First-principles data

Formula  Case  Functional  Remark  Transition-state energy relative to the adsorbed state [eV]  ETS relative to separated reactants [eV]  Activation energy of the reverse reaction starting from the adsorbed products [eV]  Effective energy barrier including the desorption step (largest climb from any state to any later state) [eV]
Si(001)-2x1:Cl containing one C atom in the subsurface position right below the reaction site  reaction GeH4(g) + Cl* → H* + GeH3Cl(g) (exchange with a surface group; the two bonds swap partners) at a surface Si atom, 2.36 nm² surface cell  rev-vdW-DF2//r2SCAN+rVV10  not checked against measurements  1.45  1.31  1.35  1.45